When dissociative electron attachment to gas-phase Y(OH)<sub>3</sub> producing Y(OH)<sub>2</sub>⁻ and OH is calculated with PBE0-D3(BJ)//ωB97X-D3(BJ) (remark: not checked against measurements), the thermochemical threshold E<sub>th</sub>(0 K) is 4.44 eV.

We ran HSE06 on O adsorbed on free-standing single-layer MoSi<sub>2</sub>N<sub>4</sub> (remark: such sites, shapes and spins missed their lab check) and found that its net spin polarization N_↑ − N_↓ in the +1 charge state is 1 μ_B, its nearest-neighbor O–Si distance in charge state +1 is 1.64 Å, its O atom height h relative to the outer atomic plane of the sheet at charge +1 is 2.15 Å, its Bader charge on O (q = +1) is -0.89 e, its nearest-neighbor O–Si distance in charge state 0 is 1.52 Å and its O atom height h relative to the outer atomic plane of the sheet at charge 0 is 2.30 Å.

When Rh(111) surface under thermal ALD of Rh with Rh(CH<sub>2</sub>CHCH<sub>2</sub>)(CO)<sub>2</sub>, NH<sub>3</sub> and H<sub>2</sub> supplied in turn (doses: 10 Pa for 2 s then 100 Pa for 10 s then 100 Pa for 10 s, with 5 s purges) is calculated with a mean-field microkinetic model on RPBE//rev-vdW-DF2 (worse than guessing on published processes) (remark: this model missed its lab check; the model has no sink for the precursor's carbon, so any that stays limits growth; self-limited growth, with solid C favoured), the net growth per cycle of rhodium at a deposition temperature of 100 °C is 2.1 atoms/nm² and the net growth per cycle of rhodium at a deposition temperature of 200 °C is 3.9 atoms/nm².

We ran HSE06 on r2SCAN geometries on silicon (space group Fd-3m) substitutionally doped with antimony to 9.2×10²⁰ atoms/cm³ (1.85 atomic percent) (periodically repeated neutral dopants, lattice constants fixed at the undoped r2SCAN values, no SOC) (remark: not checked against measurements) and found that its valence-band shift ΔE<sub>v</sub> relative to the undoped crystal, aligned at the host cores is -0.044 eV, its remaining spectral weight at the top of the valence band is 99 %, its Sb character of the VBM is 4.1 %, its dopant-induced CB edge shift (host-core reference) is -0.086 eV, its retained spectral weight at the conduction band minimum (CBM) is 98 % and its antimony character of the conduction band edge is 5.0 %.